Computed values

r2SCAN+rVV10 predicts that polar orthorhombic (Pca21) ZrO2 with Sc on 6.25% of the cation sites and V on 6.25% of the cation sites (stress-free, one quasi-random Zr28Sc2V2O64 cell, uniform polarization reversal with the polar and spacer layers swapping roles) has a mean anion–cation relative displacement of 0.460 Å and a Z* of an anion averaged over its travel of -1.94 e.

r2SCAN+rVV10 gives polar orthorhombic Hf0.5Zr0.5O2 (space group 29) with cation-site Gd at 12.5% and compensating O vacancies on 3.12% of the O sublattice ((111)-oriented film at +2% epitaxial strain, biaxial, one Hf14Zr14Gd4O62 special quasirandom structure, uniform switching through the Pbcm phase, oxygen ions passing through the cation planes) (remark: the polar phase is strongly distorted) a mean anion–cation relative displacement of 0.830 Å and a Z* of an anion averaged over its travel of -2.01 e.